DFT results

| compound | system | theory | remark | shortest edge of the pseudocubic cell [Å] | middle edge of the pseudocubic cell [Å] | longest edge of the pseudocubic cell [Å] |
|---|---|---|---|---|---|---|
| monoclinic (P21/c) Hf0.5Zr0.5O2 with Lu on 6.25% of the cation sites and Ta on 6.25% of the cation sites | stress-free, one quasi-random Hf14Zr14Lu2Ta2O64 cell | r²SCAN+rVV10 | not checked against measurements | 5.111 | 5.208 | 5.274 |
| ZrO2 in the antipolar Pbca structure with a cation-site Te doping level of 3.12% | fully relaxed, single Zr31TeO64 SQS | DFT-LDA | not checked against measurements | 4.996 | 5.040 | 5.218 |
| orthorhombic Hf0.5Zr0.5O2 (space group Pbca, antipolar) | coherent with the (001) plane of the polar phase at -3% biaxial strain, in its own most stable orientation, one SQS supercell (Hf16Zr16O64) | DFT-LDA | not checked against measurements | 4.847 | 5.042 | 5.237 |
| Ti-substituted ZrO2 (monoclinic, P21/c) with a Ti cation fraction of 3.12% | fully relaxed, single Zr31TiO64 SQS | HSE06 hybrid DFT | not checked against measurements | 5.140 | 5.186 | 5.320 |
| t-ZrO2:B (P42/nmc) with 12.5% B on the cation sublattice and 3.12% charge-compensating V_O on the O sublattice | fully relaxed, single Zr28B4O62 SQS | DFT-LDA | not checked against measurements; the tetragonal cell is distorted, and is tetragonal only on average | 4.952 | 5.006 | 5.174 |
| t-ZrO2:Ba (P42/nmc) with 3.12% Ba on the cation sublattice and 1.56% charge-compensating V_O on the O sublattice | coherent with the (111) plane of the polar phase at +1% biaxial strain, in its own most stable orientation, one SQS supercell (Zr31BaO63) | DFT (PBEsol) | not checked against measurements; the tetragonal cell is distorted, and is tetragonal only on average | 5.107 | 5.128 | 5.194 |
| non-polar orthorhombic HfO2 (space group Pbcn) doped with 3.12 cat.% Ti | fully relaxed, single Hf31TiO64 SQS | DFT (PBEsol) | not checked against measurements | 4.895 | 5.189 | 5.708 |
| Nd-doped monoclinic Hf0.5Zr0.5O2 (P21/c) with Nd on 12.5% of cation sites and charge-compensating vacancies on 3.12% of O sites | fully relaxed, single Hf14Zr14Nd4O62 SQS | r²SCAN+rVV10 | not checked against measurements | 5.178 | 5.245 | 5.325 |
| polar orthorhombic (Pca21) ZrO2 | clamped to the polar phase's (111) plane at -3% biaxial strain, in its own lowest orientation | r2SCAN meta-GGA | not checked against measurements | 5.029 | 5.045 | 5.214 |
| antipolar Pbca phase of ZrO2 with uncompensated oxygen vacancies at 4.69% of the oxygen sites | Zr32O61 periodic cell, no epitaxial constraint, relaxed lattice | r²SCAN+rVV10 | not checked against measurements | 5.035 | 5.053 | 5.261 |
| Ge-alloyed polar Pca2₁ Hf0.5Zr0.5O2 with Ge on 6.25% of cation sites | coherent with the (001) plane of the polar phase at 0% biaxial strain, in its own most stable orientation, one SQS supercell (Hf15Zr15Ge2O64) | r²SCAN+rVV10 | not checked against measurements | 5.018 | 5.051 | 5.278 |
| antipolar o-HfO2 (Pbca) doped with 6.25 cat.% Nb and with N on 3.12% of the anion sites | fully relaxed, single Hf30Nb2O62N2 SQS | r²SCAN+rVV10 | not checked against measurements | 4.984 | 5.044 | 5.217 |